With r2SCAN on r2SCAN+rVV10 geometries, we obtain for a Cl atom (in ClIn; bonded to In) of reacted InCl3 (split into ClIn (on Rh) and 2 × Cl (on Rh)) on adsorbate-free Rh (111) facet (surface concentration Γ = 1.01 nm⁻²) (remark: other products may be lower; a charge-transfer final state, so the main line may lie higher) an atoms-in-molecules (AIM) charge on Cl with the core vacancy present and its charge counted of 0.04 e and a change in adsorbate Bader electron population from the ground state to the core-hole state (overestimates electron transfer) of 0.83.
With HSE06 on r2SCAN+rVV10 geometries, we obtain for ML PtS₂ atop polar ML CuInP₂S₆ (PtS₂ on the polar layer's Cu-bearing face, √3×√3 on 1×1 cells twisted by 30°, polar layer strained to fit with its dipole pointing at the interface) (remark: not checked against measurements) a conduction band discontinuity, E_c(PtS₂) − E_c(polar layer) of -0.743 eV and a conduction band minimum of PtS₂ relative to the vacuum level below the polar layer of -4.866 eV.
With PBEsol on rescaled r2SCAN geometries (VASP), we obtain for substitutional Sb on the In site at the (111) intrinsic stacking fault in indium antimonide in F-43m (q = 0) (remark: not checked against measurements; the reference site may not be converged) a segregation energy at the site closest to the fault plane (negative = bound) of -0.063 eV.
With r2SCAN+rVV10//rev-vdW-DF2, we obtain for the reaction Al(CH3CH(CH2)CH3)2(EtCp)* → Al(CH3CH(CH2)CH3)2* + (EtCp)* on Al/Co-terminated CoAl(110) (remark: the same calculation in rev-vdW-DF2 missed its lab check; the program warned about an electronic state; the slab's lower magnetic state isn't used) an E_TS − E_IS, with the adsorbed reactant as initial state of 0.69 eV.
With r2SCAN-D4//ωB97X-D3(BJ), we obtain for the gas-phase reaction Si(OCH3)3(CH2CH2CH3) + cyclo[OSiH2OSiH2OSiH2OSiH2] → Si(OCH3)2(CH2CH2CH3)(OSiH2OSiH2OSiH2OSiH2OCH3) (second reactant: a molecular model of a siloxane ring of four Si; surface modeled: silica) (remark: not checked against measurements) an activation enthalpy at 298 K relative to the separated reactants on the singlet surface of 77.1 kJ mol⁻¹.
Calculations on silicon and tin co-doped tetragonal-phase HfO₂ (P42/nmc), at 3.12% and 3.12% of cation sites, respectively (σ = 0, single SQS configuration, Hf₃₀SiSnO₆₄) with r2SCAN+rVV10 (remark: the tetragonal cell is distorted, and is tetragonal only on average) yield an ECN of O of 3.2 and an average first-shell bond length of O of 2.098 Å.
With PBE0-D3(BJ), we obtain for gaseous MoCl5(OiPr) a total dipole moment of 5.15 D, a HOMO level of -8.56 eV, a calculated E_gap (HOMO-LUMO) of 3.27 eV, a vibrational zero-point energy of 276.4 kJ mol⁻¹, a S° at T = 298 K of 515 J/(mol K) and a harmonic vibrational frequency of the most intense IR band of 380 1/cm.
Calculations on an H atom (neighbours Ga at 1.66 Å (which has 3 O), In at 1.98 Å (5 O); nearest O at 2.63 and 2.69 Å) at an O vacancy holding two H (charge 0; as two H on metals; the missing O was bonded to 2 In and 1 Ga; nearest metals Ga at 1.9 Å, In at 2.0 Å, In at 2.5 Å, Zn at 3.1 Å and Ga at 3.4 Å) in non-crystalline InGaZnO₄ formed by cooling at 3 kelvin per picosecond with LAK on r2SCAN geometries (remark: such values missed their lab check, which had only other elements; a learned potential made the glass) yield an electric quadrupole coupling constant C_Q of the ²H nucleus of 0.071 MHz and an asymmetry η_Q of the quadrupole coupling tensor of 0.32.